Crystal; System; Method; Remark; EB for H relative to H_i 5.4 Å into a-SiO2 (EF at Si0.75Ge0.25 midgap, EB > 0 bound) [eV]; EB for H relative to H_i 5.4 Å into a-SiO2 (EF at Si0.75Ge0.25 CBM, EB > 0 bound) [eV]
an O vacancy with added H near the interface of SiO2 on Si0.75Ge0.25(001) strained to Si; 1.8 Å into the amorphous SiO2 from interface 1; DFT-HSE06; "one site in one model; its depth differs with its charge; not checked against measurements"; 1.24; 1.07